compound	system	functional	Q_Bader of Ge (ground state) [e]	Q_Bader of Ge (final state, incl. core-hole charge) [e]
Cl-terminated Ge(100)-(2×1) (one Cl per dimer atom)	surface Ge atom (bonded to 4 Ge; 3.3 Å below the surface's top heavy atom; one of 8 alike)	r2SCAN on r2SCAN+rVV10 geometries	-0.01	-0.36